Simulation summary

At the r²SCAN level, KBa₁₂Sr₃Ir₈Ta₈O₄₈ [F4̄3m] shows a magnetic moment per atom of 0.00 μ_B/atom.
At the r²SCAN+rVV10 level, Cs₆PdI₄ [R3̄c] shows a volume per atom of 51.8 A^3/atom.
According to r²SCAN, Na₂Y₄SnSe₂S₆ [C2/m] has a formation energy of -1.93 eV/atom.
At the r²SCAN+rVV10 level, a LiPd₂Al(213) slab [I4/mmm] shows a work function Φ of 4.00 eV.
At the r²SCAN level, Ni₂CuAl [I4/mmm] shows a calculated bandgap energy of 0.00 eV.
At the HSE level, BiAsO4 [C2/c] shows a calculated smallest direct gap of 3.95 eV and a calculated Eg^SOC of 3.62 eV.
At the r²SCAN level, HoNi₅Si₃ [Pnma] shows a bulk modulus of 181 GPa.
At the r²SCAN level, WRe2Rh3 [Pmma] shows a volume per atom of 14.2 A^3/atom.
According to r²SCAN, Zr₂Sb₂N [P3̄m1] has a bulk modulus of 44 GPa.
At the GGA-PBEsol level, Ti2AuC [P63/mmc] shows a formation energy of -0.70 eV/atom.
According to RPBE, a MgCrPt₄(100) slab [P4/mmm] has an Ead of O using RPBE of 0.10 eV, an adsorption energy of CO calculated with the RPBE functional of -1.97 eV and a ΔE_O* − ΔE_CO* from RPBE of 2.07 eV.
At the r²SCAN level, interstitial Pd in Hf6Pd16Si7 [Fm-3m] shows an interstitial palladium binding energy of 0.55 eV, a relaxation volume of one Pd interstitial of 12.9 Å^3 and a change in total cell magnetisation on addition of one palladium atom of 0.00 μB.
At the GGA-PBEsol level, an Al₂MoO₆(110) slab [P4₂/mnm] shows a surface energy γ of 0.77 J/m^2.
At the optB86b-vdW level, Ge₂TeSe [Pmc2₁] shows a formation energy of -0.14 eV/atom.
At the r²SCAN level, La2Pt [Pnnm] shows a volume per atom of 34.4 A^3/atom.
According to r²SCAN, CaMo3Se4 [P-1] has a mass density of 5.85 g/cc, an energy above the lowest-energy combination of other phases of 36 meV per atom and an atomization energy per atom of 4.60 eV/atom.
According to r²SCAN, Co₃Ni₅ [P6̄m2] has a mass density of 9.23 g/cc, an energy above the lowest-energy combination of other phases of 28 meV per atom, an atomization energy per atom of 4.67 eV/atom and a DOS(EF) of 0.92 per eV per atom.
According to r²SCAN, NbMnSb [P4/nmm] has a largest local moment of 4.05 μB, a magnetization of 0.00 T, an abs(P(EF)) of 0.00 % and an energy of the lowest non-ferromagnetic order relative to the ferromagnetic state of -89.8 meV per magnetic atom.
At the r²SCAN level, TiRhZn [P3̄m1] shows a magnetic moment per atom of 0.00 μ_B/atom.
According to an optimally tuned hybrid (PBE-based, with a spin-orbit correction), GaTi2VO8 [Cmce] has an offset of the lowest direct gap above the band gap, calculated with the optimally tuned hybrid of 0.04 eV.
According to HSE, Ag₁₆MnAl₇SiB₇O₃₂ [P1] has a calculated bandgap energy of 1.22 eV.
According to r²SCAN+D4, a Sb₇P(0001) slab [R3m] has a surface energy γ of 0.24 J/m^2.
According to r²SCAN, Cu28SiO4 [P-43m] has a mass density of 7.92 g/cc, an energy above the lowest-energy combination of other phases of 122 meV per atom, an atomization energy per atom of 4.04 eV/atom and a DOS(EF) of 0.23 per eV per atom.
According to r²SCAN+rVV10, a La₂CdSe₄(211) slab [I4̄2d] has a surface energy γ of 0.65 J/m^2.
According to r²SCAN, a Bi₁₂PdTa₂WO₂₈(011) slab [P1] (remark: perhaps lowered by a distortion) has a surface energy γ of 0.64 J/m^2.
According to r²SCAN, Ca₅Ag₂Bi [I4/mcm] has a mass density of 4.26 g/cc, an energy above the lowest-energy combination of other phases of 25 meV per atom, an atomization energy per atom of 2.80 eV/atom and a DOS(EF) of 0.50 per eV per atom.
According to r²SCAN+rVV10, a CsKSiAs₂(100) slab [C2/m] (remark: about 0.7 eV less on a face of like energy) has an ionization potential (semilocal DFT) of 2.31 eV and an EA (semi-local DFT) of 1.11 eV.
According to r²SCAN, Th₂Ir₂Pt₄Ga [R3̄m] has a magnetic moment per atom of 0.00 μ_B/atom.
At the r²SCAN level, KCdP [P6₃/mmc] shows a bulk modulus of 33 GPa.
At the r²SCAN level, Ta₁₀MoB₄C₉ [P3̄m1] shows a volume per atom of 10.6 A^3/atom.
At the r²SCAN level, an Ac₆NiI₁₀(001) slab [P1̄] shows a r2SCAN energy change on adsorption of H₂ without dissociation of -0.06 eV.
At the r²SCAN+rVV10 level, 2H-NbSe₂ (remark: the magnetic order is undecided) shows a magnetic moment per atom of 0.29 μ_B/atom.